Computed values

We ran GGA-PBEsol on Ir₇Cd (space group Fm-3m, cubic) (lattice fixed to that of Ir₇In) and found that its electron-phonon coupling constant λ is 0.481 and its electron mean free path at 300 K is 5.730 nm.
When AuCuAl (space group Ama2, orthorhombic) is calculated with r²SCAN, the electron-phonon coupling constant λ is 0.324 and the electron mean free path at 300 K is 14.83 nm.
When Hf₂Ge (space group I4/mcm, tetragonal) is calculated with GGA-PBEsol (remark: doubtful: two programs disagree under PBEsol), the electron-phonon coupling constant λ is 0.258.
We ran GGA-PBEsol on Ta₂WTi (space group Fm-3m, cubic) (lattice fixed to that of Ta₂WRu) and found that its electron-phonon coupling constant λ is 0.895 and its electron mean free path at 300 K is 2.975 nm.
We ran r²SCAN on delafossite PdCoO₂ (space group R-3m, rhombohedral) (+1.2% shear deformation between [11-20] and [0001]) and found that its electron-phonon coupling constant λ is 0.061 and its electron mean free path at 300 K is 49.26 nm.
When VMo (space group Fd-3m, cubic) is calculated with r²SCAN, the electron-phonon coupling constant λ is 0.389 and the electron mean free path at 300 K is 8.978 nm.
We ran r²SCAN on Y₂Ir₂Ag (space group Immm, orthorhombic) and found that its electron-phonon coupling constant λ is 0.435 and its electron mean free path at 300 K is 6.708 nm.
We ran GGA-PBEsol on Ti₂WSi₆ (space group C222, orthorhombic) and found that its electron-phonon coupling constant λ is 0.189 and its electron mean free path at 300 K is 16.74 nm.
We ran r²SCAN on Hf₂ZrWN₄ (space group Pmm2, orthorhombic) and found that its electron-phonon coupling constant λ is 0.577 and its electron mean free path at 300 K is 3.788 nm.
When ZrCuPdAl (space group F-43m) is calculated with r²SCAN, the electron-phonon coupling constant λ is 0.539 and the electron mean free path at 300 K is 4.505 nm.
We ran r²SCAN on HfNb₂Mo₃ (space group Amm2, orthorhombic) and found that its electron-phonon coupling constant λ is 0.587 and its electron mean free path at 300 K is 5.742 nm.
We ran r²SCAN on TiNbRh₄Al₂ (space group Pmm2, orthorhombic) and found that its electron-phonon coupling constant λ is 0.556 and its electron mean free path at 300 K is 2.344 nm.